With r2SCAN, we obtain for Li₈SnO₆ [P6₃cm] a C33 of 132.2 GPa, a C44 of 56.50 GPa, a Hill-averaged Poisson ratio of 0.247, a longitudinal acoustic velocity (polycrystalline average) of 6.729 km/s, a polycrystalline transverse sound velocity of 3.902 km/s and an elastic-constant Debye temperature TD of 601.9 K.